Calculations on As2S2Se [R3m, #160] with rev-vdW-DF2 yield a theoretical band gap of 0.59 eV. As measured, As2S2Se (amorphous) has an optical gap of 2.1 eV.
Calculations on Pb2Sn2STe3 [P4mm] with v2-sregTM (remark: doubtful: the gap is so narrow that the bands may be crossed or inverted) yield a theoretical band gap of 0.06 eV.